Computed values

| crystal | symmetry | case | functional | result |
|---|---|---|---|---|
| ordered Ta0.5Nb0.5SeS | #8 | m/n superlattice, m = 1, n = 1 | PBEsol+DMFT | max. long-lived d moment (PM state) 0.161 μ_B; largest instantaneous d-shell magnetic moment 1.691 μ_B; mass enhancement factor 1.069 |
| platinum silicide PtSi2 | #225 | - | OFR2 | DOS within ~0.4 eV of EF 0.281 states/eV per atom |